Calculated properties

| formula | symmetry | case | method | remark | result |
|---|---|---|---|---|---|
| SrCu6F8 | R-3 | - | hybrid DFT (HSE06) | - | theoretical energy band gap 1.9 eV |
| C5H6O2 | P21/c | at 1.5 GPa | rVV10 | doubtful: the cell isn't fully relaxed; without LO-TO splitting | highest Γ-point phonon frequency 3144 1/cm |
| Sr4OSe3 | P4/mmm | - | hybrid DFT (HSE06) | - | E_form -2.2 eV per atom |
| Ag₂HgSnSTe₃ | Cm, monoclinic | +0.8% (010) biaxial strain | OFR2 | - | strain-induced change in total energy 0.647 meV per atom; average in-plane normal stress (+ tensile, − compressive) 0.491 GPa |